Simulation summary

Crystal  Space group  System  Functional  Remark  Result
Ac5Sc2Nb3Te5  I4/mmm  -  r2SCAN+rVV10  -  E_f -1.1 eV per atom
LiPaO3  R-3  -  r2SCAN+rVV10  -  E_f -3.2 eV per atom
Zn3In3As4Te2  P-4m2  (116) surface  r2SCAN  on (116), O next to In, H to As  DFT-r2SCAN reaction barrier for H2O dissociation starting from the free molecule and clean surface 0.17 eV; r²SCAN barrier height ΔE‡ for dissociating adsorbed H2O 0.93 eV; TS energy for H2O bond scission calculated with the r2SCAN meta-GGA 0.17 eV; H2O dissociated-state energy with the fragments next to each other (r2SCAN meta-GGA) -0.21 eV
Gd2O2Te  I4/mmm  -  r2SCAN+rVV10  -  magnetic moment per atom 0.0 Bohr magnetons per atom
LaSc4O6  Cmcm  -  r2SCAN  -  density 5.20 g/cm³; energy relative to the most stable decomposition products 98 meV atom⁻¹; cohesive energy 6.78 eV per atom; density of states at the Fermi energy 0.32 per eV per atom
SrBeI4  P21/c  -  r2SCAN+rVV10  -  shear elastic modulus 8 GPa; Young's modulus of elasticity 22 GPa
Rb2Si4O9  P63/m  -  r2SCAN, of the electrons alone, at long wavelengths  -  index of refraction (n) 1.640; optical birefringence 0.013
Ca4Sn3Te7  I4/mmm  -  r2SCAN+rVV10  -  calculated energy gap 0.6 eV
BaCuGe  P213  (110) surface  r2SCAN+rVV10  -  work function Φ 2.2 eV
NaAlTe2  Fdd2  -  r2SCAN+rVV10  -  atomic volume 31 Å³ per atom
V4Cr2Tc3  P-3m1  -  r2SCAN  -  calculated energy gap 0.0 eV
La31SnO32Se8S16  Cm  -  r2SCAN  -  E_f -3.1 eV per atom
CrB-type yttrium monosilicide  -  -  r2SCAN  -  magnetic moment per atom 0.0 Bohr magnetons per atom
LiTlAgInS4  I-4  -  r2SCAN+rVV10  -  B0 48 GPa
Sr3IrO6  R-3  -  r2SCAN+rVV10, with faces that a learned potential relaxed and DFT didn't  -  formation energy of a 5 nm nanoparticle from MLIP-relaxed slabs (no DFT relaxation) -2.183 eV per atom
Mg2SnSeI4  Cmcm  -  r2SCAN  -  magnetic moment per atom 0.0 Bohr magnetons per atom
K15Sc7Ir8O30  Cm  (20-3) surface  r2SCAN  -  surface energy σ 0.8 J/m²
FeNi6Si  P4/mmm  (001) surface  r2SCAN  -  surface energy σ 2.4 J/m²
Ca5Mg4V6O24  I4122  -  HSE06  -  atomic volume 12 Å³ per atom
LiNiSb  F-43m  -  r2SCAN+rVV10  -  B0 83 GPa
Ta14W13MoO76Te  R3  -  r2SCAN+rVV10  -  atomic volume 16 Å³ per atom
Li2VO3(OH)  P21  -  r2SCAN+rVV10  -  density 2.66 g/cm³; cohesive energy 4.99 eV per atom
KSr2Ir6Si2As4  I4/mmm  -  r2SCAN  -  Wulff-averaged surface energy 0.64 J/m²; area fraction of the dominant facet family in the Wulff shape 54 %; flatness of the Wulff polyhedron 2.96; elongation of the equilibrium crystal habit 1; equilibrium morphology sphericity 0.77; formation energy of a 5-nanometer particle -0.574 eV per atom
KNbO2  P63/mmc  -  r2SCAN  -  B0 154 GPa